crystal & symmetry & functional & remark & net magnetization [Bohr magnetons per atom] \\
\hline
TaMo$_{2}$S$_{6}$ & P6$_{3}$/mcm & r2SCAN & - & 0.0 \\
YCu4Si3 & P4/mmm & r2SCAN & - & 0.0 \\
CsRb5BaSi8O20 & P1 & r2SCAN & - & 0.0 \\
BeAl$_{2}$GeN$_{4}$ & Pmn2$_{1}$ & r2SCAN & - & 0.0 \\
Li5Si2B12 & P21/m & r2SCAN & - & 0.0 \\
G-La$_{2}$Si$_{2}$O$_{7}$ & P2$_{1}$/c & r2SCAN & - & 0.0 \\
In$_{2}$Sb$_{2}$B$_{3}$N$_{3}$Te$_{6}$ & P3 & rev-vdW-DF2 & - & 0.0 \\
Mg$_{4}$NiO$_{5}$ & R$\bar{3}$m & r2SCAN+U & - & 0.0 \\
LaNiO$_{2}$(AsO$_{4}$) & P2$_{1}$/m & r2SCAN & - & 0.0 \\
Sc$_{4}$HfTiN$_{6}$ & C2/m & r2SCAN & - & 0.0 \\
CaIrAl & Pnma & r2SCAN & - & 0.0 \\
NiZr(BO3)2 & R-3 & r2SCAN & - & 0.0 \\
HgFe$_{2}$O$_{4}$ & Fd$\bar{3}$m & r2SCAN+U & - & 0.0 \\
Mg$_{2}$Si$_{3}$O$_{8}$ & C2/m & r2SCAN & - & 0.0 \\
CsLaSiO$_{4}$ & P2$_{1}$2$_{1}$2$_{1}$ & r2SCAN & - & 0.0 \\
Ag$_{2}$CdGeTe$_{3}$Se & Cm & r2SCAN+rVV10 & - & 0.0 \\
CaAl2TiN4 & Pc & HSE06 & - & 0.0 \\
Na$_{2}$BiNbO$_{6}$ & P2$_{1}$/c & HSE06 & - & 0.0 \\
HfMo$_{6}$S$_{8}$ & P$\bar{1}$ & r2SCAN & - & 0.0 \\
Zn$_{3}$AsP & Pmm2 & r2SCAN+rVV10 & - & 0.0 \\
Th3P4-type Nd$_{3}$S$_{4}$ & - & r2SCAN+rVV10 & 4f moments left out & 0.0 \\
BaPd2Al2 & I4/mmm & r2SCAN & - & 0.0 \\
Co$_{5}$Ge$_{2}$B & I4/mcm & r2SCAN & - & 0.7 \\
TiTa$_{2}$W$_{3}$Ru$_{3}$Sn & P4/nmm & r2SCAN & - & 0.0 \\